Task: estimate the r²SCAN result for TaTiRu2 (P4/mmm, no. 123) (+1.5% shear strain between [110] and [001]).
Answer: ⟨v_F⟩ 3.496 10⁵ m/s, strain energy E_s 1.019 meV atom⁻¹ and shear stress component 1.443 GPa

Task: estimate the LDA result for CaPbTi2O6 (P4mm, no. 99) (+2.4% uniaxial strain along [110]).
Answer: volume 11.7 Å3/atom

Task: estimate the PBEsol result for MnTe (P6_3/mmc, no. 194) (+2% uniaxial strain along [11-20], other dimensions held) (remark: not the ground state; doubtful).
Answer: ⟨d_NN⟩ 2.777 Å, shortest Te–neighbor distance in the first coordination shell 2.777 Å and longest Te bond length in the first coordination shell 2.796 Å

Task: estimate the PBE result for MnFe2 (Cmmm, no. 65) (+0.5% biaxial strain in the (001) plane).
Answer: longest Mn bond length in the first coordination shell 2.856 Å and strain component in the direction normal to (001) -0.355 %

Q: What does PBE+D3(BJ) give for Pt2SSe3 (Cm, no. 8) (-0.8% biaxial strain in the (100) plane)?
A: The strain energy E_s is 1.631 meV atom⁻¹ and the mean in-plane stress (negative in compression) is -1.615 GPa.

Q: What does PBEsol give for CdHg2Te3 (P3m1)?
A: The unit-cell parameter a is 4.606 Å, the lattice constant c is 11.26 Å, the volumetric mass density is 7.194 g/cm^3 and the ⟨d_NN⟩ is 2.817 Å.

Q: What does r²SCAN give for MnCoGe (P63/mmc) (+2% biaxial strain in the (0001) plane) (remark: doubtful)?
A: The volume is 13.1 Å3/atom.

Task: estimate the optB88-vdW result for WMo (R-3m, no. 166) (remark: doubtful: it includes the strain energy of another functional's geometry).
Answer: energy relative to the Cmm2 phase 377.6 meV atom⁻¹

Q: What does vdW-DF-cx give for CaAl2S4 (Fd-3m, no. 227)?
A: The bulk modulus K is 73 GPa.

Task: estimate the PBE result for Hf3Zr2N5 (C2/m, no. 12) (+4.5% biaxial strain in the (001) plane, other dimensions held).
Answer: ⟨d_NN⟩ 2.280 Å, shortest Hf–neighbor distance in the first coordination shell 2.256 Å and longest Hf bond length in the first coordination shell 2.380 Å

Q: What does PET-MAD-S 1.6 (machine-learned potential) give for layered LiCoO2 (R-3m, no. 166) (-1% biaxial strain in the (11-20) plane)?
A: The strain energy E_s is 1.580 meV atom⁻¹ and the mean in-plane stress (negative in compression) is -3.277 GPa.

As measured, BaSi2 (Pnma) has a formation enthalpy of -36.6 kcal/mol (298 K).
Task: estimate the PW91 result for BaSi2 (P6/mmm, no. 191).
Answer: E_form -0.34 eV/atom

Task: estimate the LDA result for WMoSe4 (P-3m1) (at 3 GPa).
Answer: harmonic average of the effective mass of holes over crystal directions 0.871 m₀

Q: What does RPBE give for TaNbO5 (Pm, no. 6) (at 12 GPa)?
A: The calculated band-gap energy is 2.39 eV.

Q: What does PET-OMat-S (machine-learned potential) give for SiGe5N8 (Pm) (+0.75% uniaxial strain along [001])?
A: The lowest Γ-point phonon frequency excluding acoustic modes (imaginary reported as negative) is 114.3 1/cm.

Task: estimate the PBE result for PbHfH6 (R-3m).
Answer: DOS near E_F (about ±0.2 eV) 0.142 states/eV per atom

Task: estimate the PBEsol result for Co4GeSi3 (R3) (-3% biaxial strain in the (10-10) plane).
Answer: calculated band-gap energy 0.00 eV

Task: estimate the GLLB-SC result for Ga2AlN3 (P3m1, no. 156).
Answer: average electron effective mass 0.22 m₀

Q: What does MACE-MPA-0 (machine-learned potential) give for TlCu3HfSe4 (P-43m, no. 215)?
A: The lowest Γ-point phonon frequency excluding acoustic modes (imaginary reported as negative) is 37.76 1/cm.

Q: What does r²SCAN give for W2CrO9 (Cmmm, no. 65)?
A: The calculated band-gap energy is 0.00 eV.

Q: What does PBE+D3(BJ) give for PbSi3C4 (Pmm2)?
A: The lowest Γ-point phonon frequency excluding acoustic modes (imaginary reported as negative) is 133.8 1/cm.

Experimentally, SnS2 (P-3m1) has a band gap of 2.1 eV (n-type).
Q: What does HSE06@PBE give for 2H-SnS2 (P-3m1)?
A: The calculated band-gap energy is 2.06 eV.

Measurements on KTaO3 (Pm-3m) find an electron mass of 0.8 m_e (perovskite, density-of-states, Seebeck coefficient).
Q: What does PBEsol give for perovskite KTaO3?
A: The average electron effective mass is 0.39 m₀.

Q: What does Stillinger-Weber (force field) give for CdHg4S5 (P3m1, no. 156)?
A: The volume is 25.1 Å3/atom.